Boltzmann equation in r2SCAN+rVV10 gives monoclinic cesium strontium bromide (Cs₃SrBr₅) (space group C2/c, No. 15) (temperature: 300) an average phonon broadening relative to mode frequency at room temperature from the BTE with the r2SCAN functional of 9.0 %.